Simulation summary

Within transition-state theory on rev-vdW-DF2//r²SCAN+rVV10, MoO2Cl2 adsorbed on a full inhibitor layer of pinacolborane (bound by HBpin + H* → BC6H12O2* + H2; 2.8 per nm²) on amorphous SiO2 with 4.1 OH per nm² (1.45 nm² cell, gas at 10 Pa) (remark: not checked against measurements; one patch of a glass that a learned potential made; the reference layer relaxed to a lower form; the slab has a lower form; with estimated vibrations) is found to have a common logarithm of the fraction of sites occupied by the intact molecule at equilibrium at 400 °C, disregarding reactions of -10.5.